{"formula": "sapphire (alumina)", "case": "vacancy–carbon defect pair (V_O–C_O), q = -1, S = 1/2, approximately C1 symmetry", "xc": "PBEsol on HSE06 geometries", "total net spin on aluminum atoms [electrons]": 0.56, "total net spin on carbon atoms [electrons]": 0.19, "total net spin on oxygen atoms [electrons]": 0.24}